Simulation summary

With CCSD(T)//ωB97X-D3(BJ), we obtain for the PbH₂ + H⁻ channel of DEA to gaseous PbH₃ (remark: not checked against measurements) a thermodynamic threshold (T = 0 K) of 0.58 eV.

With ωB97M-V//ωB97X-D3(BJ), we obtain for the gas-phase dissociative ionization e⁻ + InMe2(Me-amd) → InMe(Me-amd) + CH3⁺ + 2 e⁻ (Me-amd: N,N'-dimethylacetamidinato) (remark: not checked against measurements) a thermodynamic threshold (T = 0 K) of 12.56 eV.